DFT results

Compound & Symmetry & Theory & Calculated minimum vertical gap between the valence and conduction bands [eV] & Calculated electronic band gap Eg with SOC included [eV] & Calculated minimum vertical band gap in the presence of SOC [eV] \\
\hline
SrCoIO6 & P312 & HSE & 4.35 & 4.15 & 4.30 \\